According to r2SCAN meta-GGA, NbNiP [Pnma] has a states at the Fermi level per eV per atom of its element (Nb 4d) of 0.27, a states at the Fermi level per eV per atom of its element (Ni 3d) of 0.16 and a states at the Fermi level per eV per atom of its element (P 3p) of 0.047.

According to r2SCAN meta-GGA, Zr2Pt9Cu [P4/mmm] has a states at Fermi level with spin-orbit coupling of 0.70 per eV per atom and a cohesive energy with spin-orbit coupling of 5.88 eV/atom.

At the r2SCAN meta-GGA level, orthorhombic SrFeTa<sub>2</sub>N<sub>4</sub> [Cmcm] shows a nearest neighbours (Fe–N) of 1.89 Å, a nearest neighbours (Ta–N) of 2.05 Å and a nearest neighbours (Sr–N) of 2.46 Å.

According to r2SCAN meta-GGA, orthorhombic SrY<sub>3</sub>In<sub>2</sub> [Pmc2<sub>1</sub>] has a volume of 30.1 Å³/atom.